HSE06-D3(BJ)//r2SCAN+rVV10 run on otherwise hydrogen-terminated Si(001) 2x1 surface, reaction PH3(g) → PH2* + H* (dissociative adsorption) at neighbouring atoms of two dimers in one row (bare Si and bare Si), 2.36 nm² slab cell (remark: not checked against measurements) finished: adsorption energy before reaction, E(adsorbed) − E(separated) = -1.13 eV, energy change on going from the separated reactants to the product = -2.68 eV